First-principles data

With N12, we obtain for YZnGa (space group Imm2) a cell volume per atom of 19.5 Å³/atom.
With hybrid DFT (HSE06), we obtain for Pd2PtYb (space group P4/mmm) a cell volume per atom of 17.3 Å³/atom.